Compound & Symmetry & System & measured & Functional & Remark & Result \\
\hline
orthorhombic GdAlWO₆ & Pna2₁, No. 33 & - & - & hybrid DFT (HSE06) & - & computed band gap 4.82 eV \\
orthorhombic ThTe₂S(0 1 0) & Cmcm, No. 63 & - & - & r2SCAN+rVV10 & - & surface energy 0.20 J/m² \\
tetragonal K₄Ga₁₃GeSb₄P₅ & I4̄, No. 82 & no spin & - & DFT (r2SCAN) & - & energy of formation -0.37 eV per atom \\
monoclinic ordered Hg₀.₂₅Cd₀.₅Zn₀.₂₅Sb & Pc, No. 7 & - & - & DFT (r2SCAN) & - & lattice thermal conductivity in its best direction at 300 K by the Boltzmann equation in r2SCAN 0.51 W/(m K) \\
α-arsenic telluride & C2/m, No. 12 & temperature: 300 & thermal conductivity 0.025 W/(cm K), or 2.5 W/(m K) (300 K, lattice part) & Boltzmann equation in r2SCAN+rVV10 & - & mean lattice thermal conductivity at 300 K by the Boltzmann equation in r2SCAN 1.26 W/(m K); lattice thermal conductivity in its worst direction at 300 K by the Boltzmann equation in r2SCAN 0.56 W/(m K); ratio of the best direction's lattice thermal conductivity to the worst's at 300 K by the Boltzmann equation in r2SCAN 3.97; mean width of the phonons, as a share of their frequency, at 300 K by the Boltzmann equation in r2SCAN 2.86 %; share of the lattice thermal conductivity that is tunnelling between modes at 300 K by the Boltzmann equation in r2SCAN 10.84 % \\
KBiO3 & Cmcm & temperature: 300 & - & hybrid DFT (HSE06) & - & lattice thermal conductivity in its best direction at 300 K by the Boltzmann equation in HSE06 20.22 W/(m K); mean lattice thermal conductivity with one isotope of each element at 300 K by the Boltzmann equation in HSE06 10.78 W/(m K); share of the heat-carrying phonons' scattering that is by four-phonon collisions at 300 K by the Boltzmann equation in HSE06 7.6 %; free path beyond which half of the heat is carried at 300 K by the Boltzmann equation in HSE06 36.4 nm; lattice thermal conductivity along a at 300 K by the Boltzmann equation in HSE06 20.22 W/(m K); lattice thermal conductivity along b at 300 K by the Boltzmann equation in HSE06 2.22 W/(m K) \\
cubic Ba₂HfTaO₆(2 1 0) & Fm3̄m, No. 225 & - & - & DFT (r2SCAN) & - & surface energy 1.28 J/m² \\
hexagonal Sc₂MoTc₃(0001) & P6₃/mmc, No. 194 & - & - & DFT (r2SCAN) & - & surface energy 2.36 J/m² \\
HgIn2Te2 & P21/m & - & - & Eliashberg theory (on r2SCAN's linear response, with PBEsol's spin-orbit correction) & - & Sommerfeld coefficient γ in r2SCAN, with any correction for spin-orbit coupling 8.49 mJ/(mol K²); superconducting temperature by anisotropic Eliashberg theory in r2SCAN, with any correction for spin-orbit coupling 3.3 K; electron-phonon coupling λ 1.00; superconducting temperature by isotropic Eliashberg theory 3.2 K; spread of the superconducting gap over the Fermi surface in r2SCAN, with any correction for spin-orbit coupling 28 %; London penetration depth without defects in r2SCAN, with any correction for spin-orbit coupling 69 nm \\
Rb4Hf4Ge3O16 & Pba2 & - & - & r2SCANh & without LO-TO splitting & top optical phonon 859 cm⁻¹ \\
monoclinic ordered Pt₄IrTe₁.₅Se₈.₅ & Pm, No. 6 & - & - & DFT (r2SCAN) & - & bulk modulus 45 GPa \\
rhombohedral YRh(BO₃)₂ & R32, No. 155 & - & - & r2SCAN, at 300 K with vibrations & - & volume at 300 K with vibrations by r2SCAN 10.47 Å³ per atom \\
tetragonal MgGa₂SnAs₄(1 0 2) & I4̄2m, No. 121 & - & - & r2SCAN+rVV10 & - & ionization potential 5.19 eV \\
In2SnTa2O6 & C2/m & - & - & r2SCAN+rVV10 & - & net moment 0.00 μB per atom \\
triclinic ZrMo₆O₂₀ & P1̄, No. 2 & - & - & DFT (r2SCAN) & - & static permittivity 22.7 \\
cubic Sc₃S₄ & I4̄3d, No. 220 & - & - & DFT (r2SCAN) & - & net moment 0.00 μB per atom \\
monoclinic Cu₄AlSi(0 1 0) & P2₁/m, No. 11 & - & - & DFT (r2SCAN) & - & work function 4.71 eV \\
rhombohedral CaTi(BO₃)₂ & R3̄, No. 148 & temperature: 300 & - & DFT (r2SCAN) & - & lattice thermal conductivity along c at 300 K by the Boltzmann equation in r2SCAN 6.37 W/(m K) \\
tetragonal NdZn₃Pb & I4mm, No. 107 & - & - & DFT (PBEsol) & - & density 8.79 g/cm³; states at Fermi level 0.22 per eV per atom \\
orthorhombic Nb₅MoB₁₂ & Pmmm, No. 47 & - & - & DFT (r2SCAN) & the magnetic order is undecided & net moment 0.02 μB per atom \\
monoclinic LiMgGeSi₂N₅ & P2₁, No. 4 & - & - & DFT (r2SCAN) & - & electronic permittivity by r2SCAN 4.34 \\
orthorhombic LiGa₂AsTe₂ & Cmc2₁, No. 36 & - & - & r2SCAN+rVV10 & - & shear modulus 17 GPa; Young's modulus 45 GPa \\
rhombohedral ReB₂ (rhenium diboride) & R3̄m, No. 166 & spin-orbit: if heavy & - & the Boltzmann equation for a metal (on r2SCAN's electron-phonon coupling, with PBEsol's spin-orbit correction) & - & phonon-limited resistivity at 300 K in r2SCAN, with any correction for spin-orbit coupling 10.00 μΩ cm; phonon-limited resistivity at 300 K along the best direction in r2SCAN, with any correction for spin-orbit coupling 4.83 μΩ cm; ratio of the highest to the lowest resistivity by direction in r2SCAN, with any correction for spin-orbit coupling 4.46; mean free path of electrons at 300 K in r2SCAN, with any correction for spin-orbit coupling 10.4 nm; Drude lifetime of the electrons at 300 K 11.8 fs; resistivity at 300 K of a square wire 8 nm wide in r2SCAN, with any correction for spin-orbit coupling 7.7 μΩ cm \\
rhombohedral Pt₂CuAl₄ & R3̄m, No. 166 & - & - & DFT (PBEsol) & - & shear modulus 38 GPa; Young's modulus 105 GPa \\